DFT (r2SCAN) gives monoclinic La3NiAg [C2/m, No. 12] a ΔE_f of -0.20 eV per atom.

GW (G₀W₀@r2SCAN) predicts that K4CdP2 [R-3m] has a calculated E_g^dir of 2.06 eV, a quasiparticle weight at the valence band maximum of 0.72, a quasiparticle residue at the bottom of the conduction band of 0.79, a calculated electronic band gap E_g with SOC included of 1.97 eV and a calculated smallest same-k valence-to-conduction gap with SOC of 2.04 eV.

DFT (r2SCAN) predicts that tetragonal YCu2B2C [I4/mmm, No. 139] has an electric field gradient V_zz at Y of 5.42 ×10²¹ V/m², an Y quadrupolar asymmetry parameter η_Q of 0.00, an electric field gradient V_zz at Cu of -0.29 ×10²¹ V/m², a Cu quadrupolar asymmetry parameter η_Q of 0.00, a magnitude of C_Q(Cu) of 1.55 MHz and a highest nuclear quadrupole resonance frequency of copper of 0.773 MHz.

DFT (r2SCAN) gives NpPS4 [I41/acd] a Pugh's ductility index (B/G) of 1.95, a longitudinal elastic wave velocity (v_l) of 3.81 km s⁻¹, a transverse speed of sound of 2.10 km s⁻¹, an average sound velocity of 2.34 km s⁻¹, a Debye temperature θ_D of 241 K and a minimal lattice thermal conductivity (k_min) of 0.53 W/m-K.

r2SCAN+U gives CuMg(SeO4)2 [P21/c] a magnitude of C_Q(Mg) of 5.45 MHz, a highest nuclear quadrupole resonance frequency of magnesium of 1.52 MHz, an electric field gradient V_zz at Se of -3.73 ×10²¹ V/m² and a Se quadrupolar asymmetry parameter η_Q of 0.58.

DFT (r2SCAN) predicts that orthorhombic La4AlSnO [Cmcm, No. 63] has a Bader partial charge averaged over La sites of 1.29 e, a Bader partial charge averaged over Al sites of -1.75 e, a Bader partial charge averaged over Sn sites of -1.98 e and a Bader partial charge averaged over O sites of -1.44 e.

DFT (r2SCAN) predicts that tetragonal TiMnGa2 [P4/mmm, No. 123] has a plasma frequency of 4.29 eV, a Fermi-surface rms average of v_F of 4.15 ×10⁵ m/s, a ρ_0 × λ of 12.3 ×10⁻¹⁶ Ω m², a ħω_p,min of 4.28 eV, a largest principal plasma frequency of 4.31 eV and a resistivity–mean free path product along the best axis of 11.8 ×10⁻¹⁶ Ω m².

r2SCAN+U predicts that trigonal Sr3Fe2RuO9 [P-3m1, No. 164] has a small-sphere absorption in water over the 400–700 nm range of 12 μm²/μm³ and a small-sphere absorption in water over the 700–1350 nm range of 7.6 μm²/μm³.

r2SCAN+U gives triclinic ScAlV2O6 [P1, No. 1] a mean Bader basin volume V_Bader of Sc of 8.3 Å3, a mean Bader basin volume V_Bader of Al of 3.3 Å3, a mean Bader basin volume V_Bader of V of 8.0 Å3 and a mean Bader basin volume V_Bader of O of 12.3 Å3.

r2SCAN+rVV10 gives rhombohedral Na4LiBr5 [R-3m, No. 166] an energy separation between the two highest valence bands of 0.00 eV.

r2SCAN+rVV10 predicts that monoclinic Na3PaPu2Te6 [C2/m, No. 12] has a mean Bader basin volume V_Bader of Na of 10.2 Å3, a mean Bader basin volume V_Bader of Pa of 23.6 Å3, a mean Bader basin volume V_Bader of Pu of 23.9 Å3 and a mean Bader basin volume V_Bader of Te of 48.1 Å3.

DFT (r2SCAN) gives rhombohedral Y2Pt6P [R-3m, No. 166] a N(E_F) of 0.28 per eV per atom.

DFT (r2SCAN) gives orthorhombic Sr3Pt2Sn7 [Cmmm, No. 65] a Pt 5d orbital occupancy per atom of 9.1, an occupied Pt 5d band centre relative to E_F of -3.62 eV, a Sn 5s orbital occupancy per atom of 1.6, an occupied Sn 5s band centre relative to E_F of -7.26 eV, a Sn 5p orbital occupancy per atom of 2.9 and an occupied Sn 5p band centre relative to E_F of -2.74 eV.

r2SCAN+U predicts that rhombohedral PbCr3(BO3)4 [R32, No. 155] has an electronic density of states N(E_F) with SO coupling of 0.03 per eV per atom.

DFT (r2SCAN) predicts that hexagonal Ba3RuN3 [P6_3/m, No. 176] has a number of interstitial electrons per formula unit of 0.17.

DFT (r2SCAN) predicts that orthorhombic SrCu [Pnma, No. 62] has an ε_2^inter(3 eV) of 5.2 and an ε_2^inter(5 eV) of 2.0.

DFT (r2SCAN) gives orthorhombic Mg3TiPt4 [Pmma, No. 51] a hyperbolic bandwidth of 0.00 eV and a mean imaginary dielectric constant ε₂ due to interband transitions at wavelengths of 800 to 2500 nm of 43.

DFT (r2SCAN) gives tetragonal CaIrPtAl2 [P4/nmm, No. 129] a plasma frequency of 4.62 eV, a Fermi-surface rms average of v_F of 6.45 ×10⁵ m/s, a ρ_0 × λ of 15.3 ×10⁻¹⁶ Ω m², a ħω_p,min of 3.37 eV, a largest principal plasma frequency of 5.13 eV and a resistivity–mean free path product along the best axis of 12.3 ×10⁻¹⁶ Ω m².

DFT (r2SCAN) gives Ti8O2N3 [C2/m] (remark: elastically unstable) an elastic constant C11 of 328 GPa, an elastic constant C12 of 119 GPa, an elastic constant C13 of 142 GPa, an elastic constant C22 of 347 GPa, an elastic constant C23 of 138 GPa and an elastic constant C33 of 340 GPa.

DFT (r2SCAN) predicts that Y4PtAsS2 [P2/m] has a ρλ figure of merit along the worst transport axis of 37.7 ×10⁻¹⁶ Ω m².

r2SCAN+rVV10 gives monoclinic C18H14ClNO3 [P2_1, No. 4] a ΔE_f of -0.17 eV per atom.

DFT (r2SCAN) gives hexagonal Y6Ir5Ga7 [P6_3/mcm, No. 193] a Bader partial charge averaged over Y sites of 1.61 e, a Bader partial charge averaged over Ir sites of -1.72 e and a Bader partial charge averaged over Ga sites of -0.15 e.

DFT (r2SCAN) predicts that cubic ScPd6Cu [Fm-3m, No. 225] has a shear elastic modulus of 43.6 GPa, an E of 120 GPa, a transverse contraction ratio of 0.38, a density ρ of 10.4 g/cc, an incompressibility K of 165 GPa and a universal anisotropic index of 2.9.

DFT (r2SCAN) gives rhombohedral La6CoIr2Au [R3, No. 146] an optical dielectric constant (real part, 633 nm) of -1.6 and an absorptive part ε_2 of the complex permittivity for 633 nm light of 17.